DFT results

According to transition-state theory on r²SCAN+rVV10, the reaction HfCp(OMe)3 → C8H13HfO3* + H* (by C-H scission; HfCp(OMe)3 = (cyclopentadienyl)trimethoxohafnium) at a full inhibitor layer of acetic acid (bound by AcOH → C2H3O2* + ½ H2; 7.4 per nm²), less one molecule per cell, on pristine W(110) (1.48 nm² supercell, gas pressure 10 Pa) (remark: not checked against measurements; other bonds change too; with estimated vibrations) has a log10 of the net rate per site in s⁻¹, ignoring competing reactions (150 °C) of -20.2, a log10 of the net rate per site in s⁻¹, ignoring competing reactions (250 °C) of -17.8 and a log10 of the net rate per site in s⁻¹, ignoring competing reactions (350 °C) of -16.1.

At the transition-state theory on rev-vdW-DF2//r²SCAN+rVV10 level, the reaction Ru(EtCp)2 → C14H17Ru* + H* (by C-H scission; Ru(EtCp)2 = bis(ethylcyclopentadienyl)ruthenium) at a full inhibitor layer of aniline (bound by aniline + OH* → C6H6N* + H2O; 4.2 per nm²) on Cu2O(100) with 5.6 bridging OH per nm² (a model of copper's native oxide) (1.43 nm² cell, gas at 10 Pa) (remark: not checked against measurements; a surface atom is drawn up, over an unknown barrier; from a constrained structure, not a true saddle; the final products' energy is unknown; with estimated vibrations) shows a log10 of the net rate per site in s⁻¹, ignoring competing reactions (150 °C) of -33.8, a log10 of the net rate per site in s⁻¹, ignoring competing reactions (250 °C) of -27.5 and a log10 of the net rate per site in s⁻¹, ignoring competing reactions (350 °C) of -23.1.

At the transition-state theory on HSE06-D3(BJ)//r²SCAN+rVV10 level, the reaction O-[C3H9Si]* + Hf(NMe2)4 → O-Hf(NMe2)3* + [C3H9Si]NMe2 (Hf(NMe2)4 = tetrakis(dimethylamido)hafnium) at a full inhibitor layer of chlorotrimethylsilane (bound by SiMe3Cl + H* → SiC3H9* + HCl; 2.5 per nm²), less one molecule per cell, on amorphous HfO2 with 6.7 OH per 100 Å² of surface (1.19 nm² supercell, gas pressure 10 Pa) (remark: not checked against measurements; from a constrained structure, not a true saddle; one patch of a glass that a learned potential made; other bonds change too; with estimated vibrations) shows a log10 of the net rate per site in s⁻¹, ignoring competing reactions (150 °C) of -7.6, a log10 of the net rate per site in s⁻¹, ignoring competing reactions (250 °C) of -7.6 and a log10 of the net rate per site in s⁻¹, ignoring competing reactions (350 °C) of -7.6.

At the transition-state theory on optB88-vdW//r²SCAN+rVV10 level, the reaction HfCl4 → HfCl3* + Cl* at a full inhibitor layer of aniline (bound by aniline → C6H6N* + ½ H2; 1.9 per nm²) on pristine Ru(0001) (1.57 nm² supercell, gas pressure 10 Pa) (remark: not checked against measurements; the product can fall back, so it assumes a further step that takes 1 s; with estimated vibrations) shows a log10 of the net rate per site in s⁻¹, ignoring competing reactions (150 °C) of 2.2, a log10 of the net rate per site in s⁻¹, ignoring competing reactions (250 °C) of 1.9 and a log10 of the net rate per site in s⁻¹, ignoring competing reactions (350 °C) of 1.7.

According to transition-state theory on HSE06-D3(BJ)//r²SCAN+rVV10, the reaction C3H4F3S* + H* → CF3C2H4SH at a full inhibitor layer of CF3C2H4SH (bound by CF3C2H4SH + OH* → C3H4SF3* + H2O; 2.7 per nm²) on amorphous Al2O3 with 7.2 OH per 100 Å² of surface (1.11 nm² supercell) (remark: r2SCAN+rVV10 missed its lab check on layers' densities and losses; one patch of a glass that a learned potential made; the loss may only thin the layer; the slab has a lower form) has a log10 of the net rate per site in s⁻¹, ignoring competing reactions (150 °C) of 6.6, a log10 of the net rate per site in s⁻¹, ignoring competing reactions (250 °C) of 8.9, a log10 of the net rate per site in s⁻¹, ignoring competing reactions (350 °C) of 10.4 and a log10 of the net rate per site in s⁻¹, ignoring competing reactions (450 °C) of 11.3.

At the transition-state theory on optB88-vdW//r²SCAN+rVV10 level, the reaction O-H* + Ru(EtCp)(dmpd) → O-Ru(EtCp)* + Hdmpd (Ru(EtCp)(dmpd) = (2,4-dimethylpentadienyl)(ethylcyclopentadienyl)ruthenium) at a full inhibitor layer of (dimethylamino)trimethylsilane (bound by SiMe3(NMe2) + H* → SiC3H9* + C2H7N; 2.8 per nm²) on amorphous SiO2 with 4.1 OH per 100 Å² of surface (1.45 nm² supercell, gas pressure 10 Pa) (remark: not checked against measurements; from a constrained structure, not a true saddle; one patch of a glass that a learned potential made; the slab has a lower form; with estimated vibrations) shows a log10 of the net rate per site in s⁻¹, ignoring competing reactions (150 °C) of -23.3, a log10 of the net rate per site in s⁻¹, ignoring competing reactions (250 °C) of -19.2 and a log10 of the net rate per site in s⁻¹, ignoring competing reactions (350 °C) of -16.4.

At the transition-state theory on rev-vdW-DF2//r²SCAN+rVV10 level, the reaction O-H* + Ru(tmm)(CO)3 → O-Ru(CO)3(tmm·H)* (Ru(tmm)(CO)3 = tricarbonyl(trimethylenemethane)ruthenium) at a full inhibitor layer of (dimethylamino)trimethylsilane (bound by SiMe3(NMe2) + H* → SiC3H9* + C2H7N; 2.7 per nm²), less one molecule per cell, on amorphous WO3 with 4.1 OH per nm² (a model of tungsten's native oxide) (1.46 nm² cell, gas at 10 Pa) (remark: not checked against measurements; a higher saddle may lie on the way; no saddle was found; one patch of a glass that a learned potential made; the product can fall back, so it assumes a further step that takes 1 s; the products lie above the transition state; with estimated vibrations) shows a log10 of the net rate per site in s⁻¹, ignoring competing reactions (150 °C) of -32.0, a log10 of the net rate per site in s⁻¹, ignoring competing reactions (250 °C) of -28.6 and a log10 of the net rate per site in s⁻¹, ignoring competing reactions (350 °C) of -26.2.

At the transition-state theory on r²SCAN+rVV10 level, the reaction Si(nPr)(OMe)3 → C6H15O3Si* + H* (by C-H scission; Si(nPr)(OMe)3 = trimethoxy(propyl)silane) on pristine Pt(111) (1.07 nm² supercell, gas pressure 10 Pa) (remark: this method missed its lab check on sticking probabilities; assumes that the H is carried off; its electronic state is in doubt; with estimated vibrations) shows a log10 of the net rate per site in s⁻¹, ignoring competing reactions (150 °C) of 4.3, a log10 of the net rate per site in s⁻¹, ignoring competing reactions (250 °C) of 4.2, a log10 of the net rate per site in s⁻¹, ignoring competing reactions (350 °C) of 3.6 and a log10 of the net rate per site in s⁻¹, ignoring competing reactions (450 °C) of 2.8.

According to transition-state theory on rev-vdW-DF2//r²SCAN+rVV10, the reaction [C6H5N]H* + Mo(NMe2)4 → [C6H5N]Mo(NMe2)3* + HNMe2 (Mo(NMe2)4 = tetrakis(dimethylamido)molybdenum) at a full inhibitor layer of aniline (bound by aniline → C6H6N* + ½ H2; 4.5 per nm²), less one molecule per cell, on clean TiN(100) surface (1.78 nm² supercell, gas pressure 10 Pa) (remark: not checked against measurements; with estimated vibrations) has a log10 of the net rate per site in s⁻¹, ignoring competing reactions (150 °C) of -25.7, a log10 of the net rate per site in s⁻¹, ignoring competing reactions (250 °C) of -22.1 and a log10 of the net rate per site in s⁻¹, ignoring competing reactions (350 °C) of -19.6.

According to transition-state theory on ωB97M-V//r²SCAN+rVV10, the reaction PhCOOH → C7H5O2* + H* (by O-H scission, opening one of the surface's Si-N bonds; PhCOOH = benzoic acid) on amorphous Si3N4 surface with 4.3 NH2 nm⁻² and 4.3 NH nm⁻² (1.16 nm² supercell, gas pressure 10 Pa) (remark: r2SCAN+rVV10 missed its lab check on sticking probabilities; its edge-sharing tetrahedra may be unusually reactive; one patch of a glass that a learned potential made; the product can fall back, so it assumes a further step that takes 1 s; the saddle covers only part of the step; the slab has a lower form; with estimated vibrations) has a log10 of the net rate per site in s⁻¹, ignoring competing reactions (150 °C) of 1.7, a log10 of the net rate per site in s⁻¹, ignoring competing reactions (250 °C) of -1.3, a log10 of the net rate per site in s⁻¹, ignoring competing reactions (350 °C) of -3.4 and a log10 of the net rate per site in s⁻¹, ignoring competing reactions (450 °C) of -4.9.

At the transition-state theory on rev-vdW-DF2//r²SCAN+rVV10 level, the reaction [CH2O3S]H* + RuO4 → [CH2O3S]ORuO2(OH)* at a full inhibitor layer of methanesulfonic acid (bound by MeSO3H → CH3SO3* + ½ H2; 5.4 per nm²) on pristine Cu(111) (1.48 nm² supercell, gas pressure 10 Pa) (remark: not checked against measurements; an unconfirmed saddle; the adsorbed precursor is ionized, so this holds only at about one per cell; the reference layer relaxed to a lower form; with estimated vibrations) shows a log10 of the net rate per site in s⁻¹, ignoring competing reactions (150 °C) of -10.8, a log10 of the net rate per site in s⁻¹, ignoring competing reactions (250 °C) of -8.7 and a log10 of the net rate per site in s⁻¹, ignoring competing reactions (350 °C) of -7.3.

According to transition-state theory on r²SCAN+rVV10, the reaction Ru(CO)3(tmm·H)* + H2 → RuH(CO)3* + tmm·H2 on amorphous TiO2 substrate (OH density 4.1/nm²) after the Ru(tmm)(CO)3 precursor chemisorbs on O-H* without ligand loss to give O-Ru(CO)3(tmm·H)* (1.46 nm² supercell, gas pressure 10 Pa) (remark: not checked against measurements; one patch of a glass that a learned potential made; with estimated vibrations) has a log10 of the net rate per site in s⁻¹, ignoring competing reactions (150 °C) of -11.6, a log10 of the net rate per site in s⁻¹, ignoring competing reactions (250 °C) of -8.8, a log10 of the net rate per site in s⁻¹, ignoring competing reactions (350 °C) of -6.9 and a log10 of the net rate per site in s⁻¹, ignoring competing reactions (450 °C) of -5.5.

According to transition-state theory on HSE06-D3(BJ)//r²SCAN+rVV10, the reaction C6H11O* + H2O → C6H12O + OH* at a full inhibitor layer of 3-hexyne (bound by hexyne + H* → C6H11*; 3.0 per nm²) on hydroxylated m-ZrO2(-111) slab carrying 4.5 bridging OH per nm² (1.33 nm² supercell, gas pressure 10 Pa) (remark: r2SCAN+rVV10 missed its lab check on layers' densities and losses; the top comes before the co-reactant splits) has a log10 of the net rate per site in s⁻¹, ignoring competing reactions (150 °C) of -6.2, a log10 of the net rate per site in s⁻¹, ignoring competing reactions (250 °C) of -4.2, a log10 of the net rate per site in s⁻¹, ignoring competing reactions (350 °C) of -3.4 and a log10 of the net rate per site in s⁻¹, ignoring competing reactions (450 °C) of -2.8.

According to transition-state theory on rev-vdW-DF2//r²SCAN+rVV10, the reaction Hf(NMe2)4 → Hf(NMe2)3* + NMe2* (Hf(NMe2)4 = tetrakis(dimethylamido)hafnium) at a full inhibitor layer of trimethoxy(propyl)silane (bound by Si(nPr)(OMe)3 → SiC5H13O2* + CH2O* + ½ H2; 2.0 per nm²) on pristine Mo(110) (1.54 nm² supercell, gas pressure 10 Pa) (remark: not checked against measurements; an unconfirmed saddle; the inhibitors move aside, over an unknown barrier; the product can fall back, so it assumes a further step that takes 1 s; with estimated vibrations) has a log10 of the net rate per site in s⁻¹, ignoring competing reactions (150 °C) of -19.0, a log10 of the net rate per site in s⁻¹, ignoring competing reactions (250 °C) of -18.9 and a log10 of the net rate per site in s⁻¹, ignoring competing reactions (350 °C) of -18.9.

According to transition-state theory on optB88-vdW//r²SCAN+rVV10, the reaction HfCl4 → HfCl3* + Cl* at a full inhibitor layer of butanethiol (bound by BuSH + OH* → C4H9S* + H2O; 5.7 per nm²), less one molecule per cell, on model of the native oxide film on cobalt, wurtzite CoO(0001) with bridging OH at a surface density of 5.7 nm⁻² (1.40 nm² supercell, gas pressure 10 Pa) (remark: not checked against measurements; from a constrained structure, not a true saddle; in the adsorbed product the ligand only bridges to the surface; other bonds change too; the top may be a constrained point on the way into the layer; this method nearly closes the oxide's gap; with estimated vibrations) has a log10 of the net rate per site in s⁻¹, ignoring competing reactions (150 °C) of -6.2, a log10 of the net rate per site in s⁻¹, ignoring competing reactions (250 °C) of -5.5 and a log10 of the net rate per site in s⁻¹, ignoring competing reactions (350 °C) of -6.4.

At the transition-state theory on optB88-vdW//r²SCAN+rVV10 level, the reaction SiMe3(NMe2) → C5H14NSi* + H* (by C-H scission; SiMe3(NMe2) = (dimethylamino)trimethylsilane) on bare NiSi(010) slab cut from the Pnma cell with b as its shortest edge (1.13 nm² supercell, gas pressure 10 Pa) (remark: r2SCAN+rVV10 missed its lab check on sticking probabilities; assumes that the H is carried off; the slab has a lower form; with estimated vibrations) shows a log10 of the net rate per site in s⁻¹, ignoring competing reactions (150 °C) of -0.6, a log10 of the net rate per site in s⁻¹, ignoring competing reactions (250 °C) of -0.8, a log10 of the net rate per site in s⁻¹, ignoring competing reactions (350 °C) of -1.1 and a log10 of the net rate per site in s⁻¹, ignoring competing reactions (450 °C) of -1.3.